* clean GaN(000$\bar{1}$)-(2×2) surface with Ga adatoms, neutral Sc atom on Ga's site, 1.05 nm² cell: r²SCAN+rVV10 (remark: this method missed its lab check) adatom-site segregation energy from layer 6, negative if favorable -1.67 eV, segregation energy from the sixth atomic layer to the second atomic layer, negative if favourable -1.34 eV, segregation energy to the 4th atomic layer from the 6th (negative = energetically favored) -0.05 eV